Calculated properties

We ran r2SCAN+rVV10 on MoTlOCl4 (C2) (+3% uniaxial strain along [001], other dimensions held) and found that its computed band gap is 0.76 eV. We ran PET-OMat-S (machine-learned potential) on FeRh4AuGa2 (P4/mmm) (+3% biaxial strain in the (001) plane, other dimensions held) (remark: doubtful: it relaxed to a cell whose proportions differ from the given one's by over 8%) and found that its energy relative to the unstrained cell is 28.51 meV/atom and its mean in-plane stress, positive in tension is 9.861 GPa. We ran rev-vdW-DF2 on orthorhombic BNH5I (Cmc2_1) and found that its onset of strong absorption (10 per μm) is 4.820 eV, its reflectance at 589 nm is 10.14 %, its refractive index at 589 nm is 1.935, its extinction coefficient at 589 nm is 0.000, its refractive index at 193 nm is 2.808 and its extinction coefficient at 193 nm is 1.446. When tetragonal OsMn3Y2Si4 (P-4m2) is calculated with DFT (PBEsol), the bulk modulus is 154 GPa. We ran HSE06 hybrid DFT on Sn3Ge3Cl16 (P1) (+4.5% uniaxial strain along [100], other dimensions held) and found that its computed smallest direct gap is 2.458 eV and its hole mass (harmonic mean over directions) is 1.116 m_e. We ran HSE06+D3(BJ) on rhombohedral lutetium(III) selenide (Lu2Se3) (R-3m) (using the Lu2S3 cell parameters) and found that its onset of strong absorption (10 per μm) is 2.912 eV, its reflectance at 589 nm is 25.20 %, its refractive index at 589 nm is 3.016, its extinction coefficient at 589 nm is 0.001, its refractive index at 193 nm is 2.172 and its extinction coefficient at 193 nm is 1.476. When cubic NbScCa2O6 (Fm-3m) is calculated with DFT (PBEsol) (remark: without LO-TO splitting), the highest zone-center phonon is 892 cm-1. When cubic YbKBr3 (Pm-3m) is calculated with r2SCAN meta-GGA (remark: 4f levels left out), the shear modulus (Hill average) is 13.05 GPa, the Young's modulus (Hill average) is 33.43 GPa, the elastic constant C11 is 59.58 GPa, the elastic constant C12 is 8.45 GPa and the elastic constant C44 is 8.02 GPa. When Sc5PdGe4 (P4/mmm) is calculated with r2SCAN+SOC (remark: doubtful: it includes the strain energy of another functional's geometry), the formation energy is -0.71 eV/atom. When Ge2OF2 (P42/nmc) is calculated with DFT (PBEsol), the electron effective mass is 1.16 m_e. When La2Pt2Pd4B (I4/mmm) (+2% biaxial strain in the (001) plane) is calculated with DFT (PBEsol), the volume is 17.2 Å³/atom. We ran PET-MAD-S 1.6 (machine-learned potential) on BaSrO2 (P-6m2) (-2% uniaxial strain along [11-20]) and found that its energy relative to the unstrained cell is 2.369 meV/atom and its uniaxial stress, positive in tension is -2.004 GPa. When monoclinic Hg2PdIn2Cl8 (C2/m) is calculated with rMS-RPBEl, the computed band gap is 1.44 eV. When rhombohedral Ga6InAs7 (R3m) (-0.8% (0001) biaxial strain) is calculated with HSE06 hybrid DFT, the computed band gap is 0.99 eV. When cubic GaNiPdTi (F-43m) is calculated with DFT (PBEsol), the density of states within about 0.2 eV of the Fermi level is 0.830 states/eV per atom, the mean Fermi velocity is 2.805 10⁵ m/s, the shear modulus (Hill average) is 30.37 GPa, the Young's modulus (Hill average) is 86.25 GPa, the elastic constant C11 is 188.6 GPa and the elastic constant C12 is 175.8 GPa. We ran DFT (PBEsol) on monoclinic GaV2O6 (C2/m) and found that its computed band gap is 0.00 eV. When Fe3Mo (Pm-3n) is calculated with r2SCAN meta-GGA (remark: doubtful), the magnetic moment is 1.47 μB/atom. We ran DFT-LDA on rhombohedral SnTiZrS6 (R3) (remark: doubtful: the gap is so narrow that the bands may be inverted) and found that its hole mass (harmonic mean over directions) is 0.745 m_e. When 2H-barium nickelate is calculated with HSE06 hybrid DFT, the computed band gap is 3.23 eV. We ran DFT-LDA on cubic nickel disilicide (NiSi2) (Fm-3m) and found that its density of states within about 0.2 eV of the Fermi level is 0.289 states/eV per atom, its mean Fermi velocity is 6.727 10⁵ m/s, its shear modulus (Hill average) is 54.98 GPa, its Young's modulus (Hill average) is 148.4 GPa, its elastic constant C11 is 207.5 GPa and its elastic constant C12 is 143.2 GPa. We ran LAK on rhombohedral ordered Mg0.4Cd0.6S0.8Te0.2 (R3m) and found that its electron effective mass is 0.22 m_e. We ran r2SCAN meta-GGA on B11 AuTi (P4/nmm) (-2% (001) biaxial strain) and found that its density of states within about 0.2 eV of the Fermi level is 0.463 states/eV per atom, its mean Fermi velocity is 4.495 10⁵ m/s and its mean in-plane stress, positive in tension is -3.150 GPa. We ran N12 on monoclinic Ni3Pd7 (C2/m) and found that its magnetic moment is 0.43 μB/atom. We ran N12 on orthorhombic AlZnBa2 (Imm2) (-2.25% (100) biaxial strain) and found that its mean in-plane stress, positive in tension is -1.666 GPa. We ran HSE06+D3 on tetragonal carbon diselenide (CSe2) (P4_2/mnm) and found that its computed smallest direct gap is 3.259 eV. When cubic BaCsP (F-43m) is calculated with DFT (PBEsol), the lowest optical phonon at the zone centre (negative if imaginary) is 69.08 cm⁻¹, the onset of strong absorption (10 per μm) is 1.409 eV, the reflectance at 589 nm is 32.44 %, the refractive index at 589 nm is 3.253, the extinction coefficient at 589 nm is 1.083 and the birefringence (extraordinary less ordinary index) is 0.000. We ran MACE-MPA-0 (machine-learned potential) on Ba4SrO5 (I4/m) and found that its elastic constant C44 is 35.02 GPa, its Poisson's ratio (Hill average) is 0.265, its longitudinal speed of sound in a polycrystal is 4.503 km/s, its transverse speed of sound in a polycrystal is 2.547 km/s and its elastic Debye temperature is 305.7 K. When orthorhombic ordered Zr0.5Ti0.5TaN2 (Pmm2) is calculated with SCAN, the density of states within about 0.2 eV of the Fermi level is 0.335 states/eV per atom. We ran optPBE-vdW on rhombohedral PbAl2MgO6 (R3) (remark: without LO-TO splitting) and found that its highest zone-center phonon is 665 cm-1. When monoclinic AgPd2Ba2 (C2/c) is calculated with DFT-LDA, the density of states within about 0.2 eV of the Fermi level is 0.447 states/eV per atom. We ran r2SCAN meta-GGA on tetragonal Cu4La4O4SSe3 (P4mm) (uniaxially strained by +1.6% along [110]) and found that its volume is 17.9 Å³/atom. We ran BLYP on MnReIr8 (P4/m) (spins 120° spiral) and found that its largest spin moment on one atom is 3.081 μB.